According to DFT-r2SCAN, Sn4GaAu5 in P1 has a N(E) within ~0.4 eV of EF of 0.382 states/eV per atom.
At the optB88-vdW level, a neutral missing Co atom (site 1 of 3) in Co5TaTi6 in Immm (24-atom cell) shows a N(E) within ~0.4 eV of EF of 1.012 states/eV per atom, a M_tot per cell of 0.006 μB and a largest on-site spin moment of 0.003 μB.
According to r2SCAN+SOC, In3Pd2 in P-3m1 has a N(E) within ~0.4 eV of EF of 0.270 states/eV per atom.
At the DFT-r2SCAN level, Cd substituting for Al (12-fold site) in Mn2CoAl3 in P4/mmm (1 in 12) (remark: doubtful) shows a N(E) within ~0.4 eV of EF of 0.452 states/eV per atom, a spin polarization near EF of -31.16 %, a M_tot per cell of 21.71 μB and a largest on-site spin moment of 3.135 μB.
According to DFT-PBEsol, neutral Sb on the Pd site (site 1 of 3) in ordered SrPd2As1.5Sb0.5 in P-4m2 (30-atom cell) has a N(E) within ~0.4 eV of EF of 0.427 states/eV per atom.
At the DFT-r2SCAN level, Pd7SnTe8 in P2/m (middle pair) shows a N(E) within ~0.4 eV of EF of 0.524 states/eV per atom.
According to DFT-r2SCAN, ordered Hf0.5Zr0.5PdGe2 in P4mm has a N(E) within ~0.4 eV of EF of 0.512 states/eV per atom.
At the BEEF-vdW level, substitutional Mg on the Ca site in Pd6NbCa in P4/mmm (1 in 4) shows a N(E) within ~0.4 eV of EF of 0.419 states/eV per atom.
At the SCAN+rVV10 level, Br substituting for O in cubic ReO3 in Pm-3m (1 in 24) shows a N(E) within ~0.4 eV of EF of 0.249 states/eV per atom.
According to SCAN+rVV10, a neutral missing Zn atom (site 3 of 3) in Zn3AuSr4 in Pmm2 (32-atom cell) has a N(E) within ~0.4 eV of EF of 0.757 states/eV per atom.
According to r2SCAN+D3(BJ)-ATM+SOC, Sn2InCu2Ag3 in Pm has a N(E) within ~0.4 eV of EF of 0.306 states/eV per atom.
At the DFT-HSE06 level, substitutional Sc on the Hf site in ordered Hf1.5Zr0.5C in R-3m (1 in 12) shows a N(E) within ~0.4 eV of EF of 0.425 states/eV per atom.